Computed values

compound & system & functional & remark & formation energy at charge -1 [eV] \\
\hline
O-site F dopant in low-density a-InGaZnO₄ (5.24 g/cc) & O site originally coordinated by Ga (1.82 Å) and two In (2.15, 2.19 Å), E_F at the CBM, referenced to ½F₂ and ½O₂ & HISS & a learned potential made the glass; not checked against measurements; one site in one model; includes a lasting rearrangement of the glass & 0.27 \\